Computed values

Compound, Space group, System, Method, Result
WNi2, Immm, "neutral W vacancy, 27-atom cell", DFT (PBEsol), density of states within about 0.4 eV of the Fermi level 0.703 states/eV per atom
ordered Mg0.5Zn0.5Sc, Fm-3m, -, BEEF-vdW, density of states within about 0.2 eV of the Fermi level 1.087 states/eV per atom; mean Fermi velocity 2.522 10⁵ m/s
Ag1 Co1 Cu1, C2/m, -, DFT (r2SCAN), shortest distance between two atoms 2.444 Å
Hf4S, P2/c, -, PET-OMat-S (machine-learned potential), bulk modulus 108 GPa